Computed values

When a-In-Sn-Ga-O (cation ratio In:Sn:Ga = 63:20:17) is calculated with r²SCAN (remark: a learned potential made the glass), the dielectric constant κ (static) is 15.892.

When a-Si-La-O-N (cation ratio Si:La = 86:14, N/(N+O) = 0.62) is calculated with r²SCAN (remark: a learned potential made the glass), the dielectric constant κ (static) is 10.182.

We ran r²SCAN on a-AlHfZrTiOx (Al:Hf:Zr:Ti = 52:24:16:8) (remark: a learned potential made the glass) and found that its dielectric constant κ (static) is 15.261.

We ran r²SCAN on a-HfYTaZrOx (Hf:Y:Ta:Zr = 39:23:22:16) (remark: a learned potential made the glass) and found that its dielectric constant κ (static) is 20.350.

When a-TiAlHfOx (Ti:Al:Hf = 42:29:29) is calculated with r²SCAN (remark: a learned potential made the glass), the dielectric constant κ (static) is 18.594.

We ran r²SCAN on amorphous As30S70 (remark: a learned potential made the glass) and found that its dielectric constant κ (static) is 7.622.

We ran r²SCAN on a-Ge–As–Te (17 at.% Ge, 21 at.% As and 62 at.% Te) (remark: a learned potential made the glass) and found that its dielectric constant κ (static) is 22.744.

When a-TiScTaOx (Ti:Sc:Ta = 44:31:25) is calculated with r²SCAN (remark: a learned potential made the glass), the dielectric constant κ (static) is 24.472.

We ran r²SCAN on amorphous Al86La8Y6 oxynitride with 30% N (remark: a learned potential made the glass) and found that its dielectric constant κ (static) is 10.637.

We ran r²SCAN on a-Si–Se (29 at.% Si and 71 at.% Se) (remark: a learned potential made the glass) and found that its dielectric constant κ (static) is 5.976.

When amorphous germanium tellurium oxide (Ge0.22Te0.78O2) is calculated with r²SCAN (remark: a learned potential made the glass), the dielectric constant κ (static) is 16.393.

When a-SiPLaOx (Si:P:La = 60:26:14) is calculated with r²SCAN (remark: a learned potential made the glass), the dielectric constant κ (static) is 5.848.

When a-Ge–Te–Se (15 at.% Ge, 45 at.% Te and 40 at.% Se) is calculated with r2SCAN+rVV10 (remark: a learned potential made the glass), the static dielectric constant κ is 20.5.

We ran r²SCAN on a-B0.389C0.311N0.3:H (10 at.% H, 2.895 g/cc) (remark: a learned potential made the glass) and found that its dielectric constant κ (static) is 9.241.

We ran r²SCAN on a-InSnMgOx (In:Sn:Mg = 63:32:5) (remark: a learned potential made the glass) and found that its dielectric constant κ (static) is 15.795.

We ran r²SCAN on a-B:H (22 at.% H, 2.230 g/cc) (remark: a learned potential made the glass) and found that its dielectric constant κ (static) is 16.631.

When amorphous Zn78Hf22 oxide is calculated with r²SCAN (remark: a learned potential made the glass), the dielectric constant κ (static) is 15.806.

When a-Si-Al-Zr-B-O-N (cation ratio Si:Al:Zr:B = 69:13:12:6, N/(N+O) = 0.39) is calculated with r²SCAN (remark: a learned potential made the glass), the dielectric constant κ (static) is 7.653.

We ran r²SCAN on amorphous La42Ta31Ge27 oxide (remark: a learned potential made the glass) and found that its dielectric constant κ (static) is 17.153.

We ran r²SCAN on a-SrAlSiOx (Sr:Al:Si = 37:35:28) (remark: a learned potential made the glass) and found that its dielectric constant κ (static) is 8.922.

We ran r²SCAN on a-Hf-La-O-N (cation ratio Hf:La = 60:40, N/(N+O) = 0.13) (remark: a learned potential made the glass) and found that its dielectric constant κ (static) is 22.572.

When amorphous Al77Ti14Hf9 oxide is calculated with r²SCAN (remark: a learned potential made the glass), the dielectric constant κ (static) is 11.613.

When a-HfLaSrAlOx (Hf:La:Sr:Al = 31:24:24:21) is calculated with r²SCAN (remark: a learned potential made the glass), the dielectric constant κ (static) is 16.440.

When amorphous Zr54Si46 oxynitride with 13% N is calculated with r²SCAN (remark: a learned potential made the glass), the dielectric constant κ (static) is 13.776.